Calculated properties

Formula  Symmetry  System  Method  Calculated band gap [eV]
MnFePt<sub>6</sub>Ni  Fmm2, no. 42  -  PBEsol  0.00
La<sub>2</sub>NiAgZn  P2<sub>1</sub>/m, no. 11  (010) facet, film thickness 9.0 Å  HSE06  0.00